First-principles data

crystal  space group  system  theory  result  experiment
Re(NH3)2O(OH)2·2H2O  C2  -  r2SCAN+rVV10  density 3.52 g/cm3; decomposition energy (negative if stable) 37 meV atom⁻¹; cohesive energy 3.84 eV atom⁻¹  -
bismuth  Im-3m, #229  spin-paired calculation  r2SCAN+rVV10  density 11.35 g/cm3; cohesive energy 2.34 eV atom⁻¹; electronic DOS g(E<sub>F</sub>) 0.62 per eV per atom  Bi (R-3m): density 9.78 g/cm³ (printed as specific gravity); Bi (rhombohedral, R-3m): cohesive energy 2.18 eV per atom
xenon dibromide  P4/m, #83  -  r2SCAN+rVV10  density 3.64 g/cm3; cohesive energy 1.02 eV atom⁻¹  -
ZrTi<sub>2</sub>Mo<sub>18</sub>Se<sub>24</sub>  P-1, #2  -  r2SCAN  density 6.68 g/cm3; decomposition energy (negative if stable) -17 meV atom⁻¹; cohesive energy 4.68 eV atom⁻¹  -
PdIn  P2<sub>1</sub>3, #198  -  PBEsol  density 10.49 g/cm3; decomposition energy (negative if stable) -11 meV atom⁻¹; electronic DOS g(E<sub>F</sub>) 0.33 per eV per atom  -
Sc2WO5  Pnnm  -  r2SCAN  density 5.78 g/cm3; decomposition energy (negative if stable) 99 meV atom⁻¹; cohesive energy 6.89 eV atom⁻¹  -
vanadium(III) oxyfluoride  Pnma, #62  -  r2SCAN+U  density 4.80 g/cm3  VOF (rutile, P42/mnm): density 4.41 g/cm³ (X-ray density, X-ray cell)
Ba2GeTe2Se2  Pnma  -  r2SCAN+rVV10  density 5.28 g/cm3; decomposition energy (negative if stable) 41 meV atom⁻¹; cohesive energy 4.10 eV atom⁻¹  -
Ba3SnO  P63/mmc  -  r2SCAN+rVV10  density 5.63 g/cm3; decomposition energy (negative if stable) 29 meV atom⁻¹; cohesive energy 4.24 eV atom⁻¹  -
CaAg<sub>4</sub>MgO<sub>4</sub>  P2<sub>1</sub>, #4  -  r2SCAN  density 5.94 g/cm3; decomposition energy (negative if stable) 49 meV atom⁻¹; cohesive energy 3.95 eV atom⁻¹  -
PtIn<sub>2</sub>GeS<sub>5</sub>  C2/m, #12  -  r2SCAN+rVV10  density 5.80 g/cm3; decomposition energy (negative if stable) 109 meV atom⁻¹; cohesive energy 4.00 eV atom⁻¹  -
Co2O(PO4)  C2/c  -  r2SCAN  density 4.43 g/cm3; decomposition energy (negative if stable) 11 meV atom⁻¹; cohesive energy 5.15 eV atom⁻¹  -
Nb2Cr4C3  P21/m  -  r2SCAN  density 6.79 g/cm3; decomposition energy (negative if stable) 66 meV atom⁻¹; cohesive energy 5.74 eV atom⁻¹; electronic DOS g(E<sub>F</sub>) 0.25 per eV per atom  -
La2RuZn2Si3  Amm2  -  r2SCAN+rVV10  density 6.29 g/cm3; cohesive energy 4.72 eV atom⁻¹; electronic DOS g(E<sub>F</sub>) 0.447 per eV per atom  -
Sn<sub>4</sub>TeS<sub>3</sub>  Pm-3m, #221  -  r2SCAN+rVV10  density 5.51 g/cm3; decomposition energy (negative if stable) 149 meV atom⁻¹; cohesive energy 3.51 eV atom⁻¹; electronic DOS g(E<sub>F</sub>) 0.04 per eV per atom  -
CoTa<sub>2</sub>O<sub>7</sub>  P1, #1  -  r2SCAN+U+rVV10  density 6.77 g/cm3; decomposition energy (negative if stable) 162 meV atom⁻¹  -